First-principles data

r²SCAN+rVV10 gives Ca2Pt2Cd (Immm) a planar-surface α$_{s}$ of 45 %, an intermediate-to-maximum principal plasma frequency ratio of 0.90 and a ⟨σ$_{abs}$⟩/V over the 400–700 nm band for a small sphere in H₂O of 20.8 μm² per μm³.
r²SCAN+rVV10 predicts that Li11Cd7Sn2As8 (P-4m2) has a planar-surface α$_{s}$ of 65 %, a plasmonic FOM (−Re ε/Im ε) at 1550 nm of 0.00, a R(1550 nm) of 48 %, a light transmittance τ$_{v}$ of a layer of thickness 10 nm under daylight illumination of 53 %, a polarization-dependent reflectance difference (1550 nm) of 33 points and an intermediate-to-maximum principal plasma frequency ratio of 1.
r2SCAN gives HfRhGa (P-62m) a planar-surface α$_{s}$ of 49 %, a plasmonic FOM (−Re ε/Im ε) at 300 nm of 0.00, a R(300 nm) of 48 %, a light transmittance τ$_{v}$ of a layer of thickness 10 nm under daylight illumination of 20 %, a polarization-dependent reflectance difference (300 nm) of 7 points and an intermediate-to-maximum principal plasma frequency ratio of 0.57.
r2SCAN predicts that tetragonal ordered Sr$_{0.5}$Ca$_{0.5}$Tl$_{2}$In (I4/mmm) has a planar-surface α$_{s}$ of 16 %, a plasmonic FOM (−Re ε/Im ε) at 532 nm of 2.29, a R(532 nm) of 83 %, a light transmittance τ$_{v}$ of a layer of thickness 10 nm under daylight illumination of 32 % and a polarization-dependent reflectance difference (532 nm) of 1 points.